DFT results

Formula & System & Functional & Remark & Result \\
\hline
Sb substituting for one Si atom at a depth of 5.0 Å in Ni/Si-terminated NiSi(010) & axes chosen so that b < a < c & rev-vdW-DF2 & this method missed its lab check on pure metals & substitutional impurity formation energy (μ_Sb set by gaseous SbH₃ minus 3/2 H₂, μ_Si by bulk solid Si) 0.07 eV \\
Hf substituting for one Si atom at a depth of 2.6 Å in Si/Ti-terminated Ti₅Si₃(0001) & - & r²SCAN+rVV10 on rescaled rev-vdW-DF2 geometries & the same calculation in rev-vdW-DF2 missed its lab check on pure metals; the slab may have a lower magnetic state & formation energy of substitutional Hf on the Si site (referenced to the elemental solids) 3.72 eV; segregation energy relative to the equivalent site 5.1 Å below the surface (negative if this site is favored) -0.36 eV \\
Li substituting for Ru in amorphous Ru₅₀Ti₅₀ & average over sites & RPBE on r²SCAN geometries & not checked against measurements; a learned potential made the glass & energy of substitution with Li and Ru chemical potentials taken from the bulk elements 0.89 eV \\
Mg substituting for one Co atom at a depth of 1.9 Å in Co/Si-terminated CoSi₂(110) & Mg displaced from the lattice site after relaxation & r²SCAN+rVV10 on rescaled rev-vdW-DF2 geometries & the same calculation in rev-vdW-DF2 missed its lab check on pure metals; a host atom moved far off its site; metastable, as the impurity lies over 1 eV lower away from the site & formation energy of substitutional Mg on the Co site, referenced to solid Mg and ferromagnetic solid Co 2.02 eV; segregation energy relative to the equivalent site 3.8 Å below the surface (negative if this site is favored) -1.22 eV \\